DFT results

We ran r2SCAN meta-GGA on Y2NiB10 in Pbam and found that its average net Bader charge per Y atom is 1.92 e, its average net Bader charge per Ni atom is -0.05 e and its average net Bader charge per B atom is -0.38 e.
When monoclinic RhICl₂ in C2/m, #12 is calculated with r2SCAN+rVV10, the average net Bader charge per Rh atom is 0.75 e, the average net Bader charge per I atom is 0.05 e and the average net Bader charge per Cl atom is -0.40 e.